DFT results

Calculations on Cu2AgNi3O6 [C2/m] with HSE06 (remark: doubtful) yield a net magnetic moment μ of 0.2 μB/atom.

Calculations on tetragonal B5N4P [I-4, no. 82] with HSE06 yield a calculated min. direct gap of 4.976 eV.